formula & symmetry & functional & energy of mixing from YCo2P2 and YRu2P2 in the I4/mmm structure [meV/atom] & Poisson's ratio (Hill average) & longitudinal speed of sound in a polycrystal [km/s] & transverse speed of sound in a polycrystal [km/s] & elastic Debye temperature [K] \\
\hline
orthorhombic Y$_{2}$Co$_{3}$RuP$_{4}$ & C222 & GGA-PBEsol & 22.59 & 0.240 & 6.708 & 3.925 & 540.2 \\